r2SCAN+rVV10 run on triclinic SnAuTe3 [P-1, #2] finished: ħω_p = 2.53 eV, Fermi velocity vF (rms) = 6.62 ×10⁵ m/s, product of resistivity and mean free path = 55.5 ×10⁻¹⁶ Ω m², smallest principal plasma frequency = 0.48 eV, largest principal plasma frequency = 3.46 eV, product of resistivity and electron mean free path along the most favourable axis = 31.7 ×10⁻¹⁶ Ω m²
DFT (r2SCAN) run on monoclinic Ru2Sc2Si2C [C2/m, #12] finished: ħω_p = 3.05 eV, Fermi velocity vF (rms) = 3.30 ×10⁵ m/s, product of resistivity and mean free path = 20.0 ×10⁻¹⁶ Ω m², smallest principal plasma frequency = 2.69 eV, largest principal plasma frequency = 3.47 eV, product of resistivity and electron mean free path along the most favourable axis = 16.3 ×10⁻¹⁶ Ω m²
DFT (r2SCAN) run on tetragonal Pt2SrSb2 [I4/mmm, #139] finished: V/N = 24.1 Å³/atom
r2SCAN+rVV10 run on Sr2CuAgSb2 [P-6m2] finished: Ag–Sb nearest-neighbor distance = 2.68 angstrom, Cu–Sb nearest-neighbor distance = 2.68 angstrom, Sr–Cu nearest-neighbor distance = 3.44 angstrom
r2SCAN shifted to the HSE06 gap run on KPuO2(NO3)3 [C2/c] finished: n(589 nm) at 32° from the a axis = 1.63, n at 589 nm along the indicatrix axis 58° from the crystallographic c axis = 1.77, refractive index along the b axis at 589 nm = 1.78
r2SCAN + spin-orbit coupling run on rhombohedral VNbC2 [R-3m, #166] finished: magnetocrystalline anisotropy K = 0.0077 MJ/m³, MAE = 0.0019 meV per magnetic atom
r2SCAN+rVV10 run on trigonal Y2GeCl2 [P-3m1, #164] finished: ab-plane hole mass = 0.69 m₀, c-axis hole effective mass = 19 m₀
DFT (r2SCAN) run on monoclinic PdY5Se4 [C2/m, #12] finished: stiffness coefficient c44 = 35.0 GPa, stiffness coefficient c55 = 44.0 GPa, stiffness coefficient c66 = 59.7 GPa, stiffness coefficient c15 = -5.0 GPa, stiffness coefficient c25 = -16.8 GPa, stiffness coefficient c35 = 17.9 GPa
DFT (r2SCAN) run on La3ZnIn2 [P4/mmm] finished: electric field gradient (EFG) Vzz at zinc nuclei = 2.43 ×10²¹ V/m², EFG asymmetry parameter η at the Zn site = 0.00, magnitude of CQ(Zn) = 7.15 MHz, frequency of the uppermost Zn NQR line = 2.15 MHz, electric field gradient (EFG) Vzz at indium nuclei = -6.31 ×10²¹ V/m², EFG asymmetry parameter η at the In site = 0.00
DFT (r2SCAN) run on monoclinic Ir3NiBa2O12 [C2/m, #12], iridium-193 Mössbauer spectra finished: site-averaged isomer shift δIS (rel. to Ir metal) = 0.42 mm/s
DFT (r2SCAN) run on tetragonal Ir3WTi4 [I4/mmm, #139] finished: Ti–Ir nearest-neighbor distance = 2.68 angstrom, Ti–W nearest-neighbor distance = 2.69 angstrom
DFT (r2SCAN) run on Na3Dy3HfS8 [R-3m] (remark: 4f levels left out) finished: E_hull = 0.0 meV/atom, mass per unit volume = 4.66 g/cm^3, ΔEf with SOC = -2.073 eV per atom